DFT results

compound, space group, case, theory, remark, result
tetragonal MgMn2Rh3, P4/mmm, "Sn replacing Mg (Sn_{Mg}), 1 in 4", DFT-r2SCAN, -, density of states within about 0.4 eV of the Fermi level 0.740 states/eV per atom; spin polarisation near the Fermi level 53.35 %; net spin moment of the cell 33.97 μB; largest spin moment on one atom 3.851 μB
tetragonal Cs2AgCuBr6, I4/mmm, "Ba replacing Cs (Ba_{Cs}), 25% Ba", DFT (LDA), doubtful, net spin moment of the cell 0.000 μB; largest spin moment on one atom 0.000 μB
phi-AgIn2, I4/mcm, "Pt replacing Ag (Pt_{Ag}), 1 in 8", DFT-r2SCAN, -, substitution energy -1.34 eV
TaNbAgS4, -, "neutral Ag-on-Nb antisite in a sheet, 28-atom cell, from the pure elements", DFT-r2SCAN, -, formation energy 4.74 eV
monoclinic Hg4Zn2Se3S3, Cm, -, DFT-r2SCAN, -, volume 25.5 Å³/atom
trigonal CaIn2Ge2 (11-20) surface, P-3m1, 8.9 Å film, DFT-r2SCAN, -, surface energy 0.71 J/m2
tetragonal dichromium boride, -, -, DFT-r2SCAN, -, density of states within about 0.4 eV of the Fermi level 0.747 states/eV per atom
cubic Mn2IrAl (1 1 0) surface, F-43m, 8.3 Å film, r²SCAN+rVV10, -, net magnetic moment 2.04 μB/atom
MgHfTiAg, Cmm2, -, DFT-PBEsol, -, volume 18.9 Å³/atom
monoclinic ordered Mg0.5Hg0.5S (0 1 0) surface, Cm, 8.2 Å film, MACE-MPA-0 (machine-learned potential), -, surface energy 0.32 J/m2
β-polonium (10-11) surface, -, 13.1 Å film, DFT-r2SCAN, -, work function 4.70 eV
FeSi-type RuSi, P213, "Mo substituting for Si, 1 in 16", rev-vdW-DF2, doubtful: it includes the strain energy of another functional's geometry, substitution energy 2.02 eV
delta-Pd2Al3, -, "Mg replacing Al (Mg_{Al}) (6-fold site), 1 in 27", DFT-r2SCAN, -, lattice constant a 4.227 Å; lattice constant c 5.162 Å; mean distance from the doped site to its 6 nearest neighbours 2.628 Å; change in volume per atom 0.472 %
rhombohedral KUF6 (11-20) surface, R-3, 3.8 Å film, LDA+U, -, net magnetic moment 0.12 μB/atom
Al2SSe2, Imm2, "(110) surface, 10.8 Å film", DFT-r2SCAN, -, ionization energy 6.62 eV
LaYS3, P21/m, "(010) surface, 11.9 Å film", DFT-r2SCAN, -, electron affinity 3.63 eV
orthorhombic TiPtSi, Pnma, "neutral Li interstitial defect (Li_{i}), 24-atom cell, from the pure elements", DFT (LDA), doubtful: it includes the strain energy of another functional's geometry, formation energy 2.66 eV
tetragonal LaY3Ga4, P4/mmm, "Pb replacing Ga (Pb_{Ga}), 1 in 16", DFT (LDA), doubtful: it includes the strain energy of another functional's geometry, substitution energy 0.33 eV
orthorhombic InGa2As3, Pmm2, "neutral antisite As on the In sublattice (As_{In}), 24-atom cell", DFT (LDA), -, net spin moment of the cell 0.000 μB; largest spin moment on one atom 0.000 μB
Ag2HfCl6, -, 2D sheet, DFT-HSE06, -, ionization energy 7.91 eV
Co2Ni, -, "(001) film, about 10 Å thick ({100} on the underlying cubic axes), with Rh for the outermost Co", DFT-HSE06, -, calculated band gap 0.00 eV
monoclinic Mg3Cd2Zn3S8, Pm, "Sb replacing Mg (Sb_{Mg}) (site 3 of 3), 1 in 6", PET-OMat-S (machine-learned potential), -, substitution energy 4.24 eV
Co6Al7Ga, Pm, -, DFT-r2SCAN, -, density 5.732 g/cm³; mean distance to the nearest neighbour 2.408 Å; lattice constant a 6.808 Å; lattice constant b 3.998 Å; lattice constant c 6.928 Å; β of the conventional cell 109.9 °
Mn5Si3-type Zr5Si3, P63/mcm, "Ru replacing Zr (Ru_{Zr}) (8-fold site), 10% Ru", HISS, -, density of states within about 0.4 eV of the Fermi level 0.361 states/eV per atom
monoclinic Ag3P11, Cm, "Sn replacing P (Sn_{P}) (site 5 of 7), 1 in 22", r²SCAN+rVV10, doubtful: it includes the strain energy of another functional's geometry, substitution energy 0.73 eV
wolframite-type magnesium tungsten oxide, -, "Er replacing W (Er_{W}), 1 in 4", mBEEF, -, net spin moment of the cell 6 μB; largest spin moment on one atom 2.824 μB
MgAuZn2, I4/mmm, -, r²SCAN+SOC, -, formation energy -0.27 eV/atom
triclinic Ta2Mo9, P-1, "Hf replacing Ta (Hf_{Ta}), 1 in 6", DFT-HSE06, -, density of states within about 0.4 eV of the Fermi level 0.386 states/eV per atom
anti-ThCr2Si2-type La2BiO2, -, "Ag replacing Bi (Ag_{Bi}), 1 in 5", BEEF-vdW, -, density of states within about 0.4 eV of the Fermi level 0.206 states/eV per atom
TlBr, P63/mmc, "Hg substituting for Tl, 1 in 18", GW (G0W0@r²SCAN), -, calculated gap between filled and empty levels 1.461 eV
tetragonal Sn2TiO4, P42/mbc, "Ta replacing Ti (Ta_{Ti}), 1 in 4", DFT-r2SCAN, -, lattice constant a 8.594 Å; lattice constant c 5.952 Å; mean distance from the doped site to its 6 nearest neighbours 2.004 Å; change in volume per atom 1.909 %
monoclinic SrRh2As2, P21/c, "La replacing Sr (La_{Sr}), 1 in 8", r²SCAN-L, -, density of states within about 0.4 eV of the Fermi level 0.473 states/eV per atom